When Hg3 Mg1 S4 (#215) is calculated with r2SCAN, the hole effective mass (harmonic mean over directions) is 0.265 m_0.
When Ca1 O5 Sr1 W1 (#1) is calculated with r2SCAN (remark: doubtful), the hole effective mass (harmonic mean over directions) is 2.900 m_0.
When a sheet of HfSSe (C2/m) (5 layers) is calculated with mTASK, the hole effective mass (harmonic mean over directions) is 0.245 m_0.
We ran HSE06 on Li2 Mg1 Se4 Zr1 (#10) and found that its hole effective mass (harmonic mean over directions) is 0.445 m_0.
When B7 Ga1 In2 N10 (#1) is calculated with MS0 (remark: doubtful), the hole effective mass (harmonic mean over directions) is 1.222 m_0.
When K1 Na1 O2 Tl2 (#8) is calculated with WC, the hole effective mass (harmonic mean over directions) is 1.570 m_0.
We ran MS2 on K2 Na1 Nb1 Se4 (#121) and found that its hole effective mass (harmonic mean over directions) is 0.940 m_0.
When an atomically thin sheet of 2H-MoSSe (3 layers) is calculated with rev-vdW-DF2 (remark: doubtful: the gap is so narrow that the bands may be inverted), the hole effective mass (harmonic mean over directions) is 1.302 m_0.
When S (C2/c) is calculated with rev-vdW-DF2, the hole effective mass (harmonic mean over directions) is 0.404 m_0, the Hill shear modulus is 9.56 GPa and the Young's modulus (Voigt–Reuss–Hill average) is 23.49 GPa. In the lab, S (Fddd) shows a Young's modulus of 19.5 GPa. In the lab, S (orthorhombic, Fddd) shows a shear modulus of 5.3 GPa (single crystal, 298 K, isotropic average).
We ran PBEsol on Mg1 Pb1 S2 (#12) and found that its hole effective mass (harmonic mean over directions) is 0.619 m_0, its Hill shear modulus is 35.32 GPa, its Young's modulus (Voigt–Reuss–Hill average) is 89.78 GPa, its Poisson's ratio (Voigt–Reuss–Hill average) is 0.271 and its longitudinal sound velocity vl (polycrystalline) is 4.447 km/s.
When O6 Pb1 Ra2 Te1 (#225) is calculated with r2SCAN+rVV10, the hole effective mass (harmonic mean over directions) is 0.625 m_0.
When KRhSe2 (P-3m1) is calculated with LDA, the hole effective mass (harmonic mean over directions) is 1.333 m_0.
We ran optPBE-vdW on Ge1 Si4 Sn1 (#119) and found that its hole effective mass (harmonic mean over directions) is 0.158 m_0.
When In2Al3P4Sb (Cm) is calculated with PBEsol (remark: doubtful), the hole effective mass (harmonic mean over directions) is 0.241 m_0.
When Li2 Na2 Nb3 Ta1 Te8 (#8) is calculated with r2SCAN, the hole effective mass (harmonic mean over directions) is 0.836 m_0 and the energy of mixing ΔE_mix (reference states: NaLiNb2Te4 and NaLiTa2Te4, both in space group P-3m1) is -0.680 meV per atom.
When Be1 Te2 Zn1 (#156) is calculated with PBEsol, the hole effective mass (harmonic mean over directions) is 0.301 m_0, the Hill shear modulus is 30.12 GPa, the Young's modulus (Voigt–Reuss–Hill average) is 76.29 GPa, the C11 is 95.41 GPa and the C12 is 35.86 GPa.